Simulation summary

Task: estimate the r2SCAN result for trigonal In<sub>5</sub>Zr<sub>5</sub>Nb<sub>4</sub>N<sub>6</sub> [P3m1, No. 156].
Answer: heat of formation -1.08 eV/atom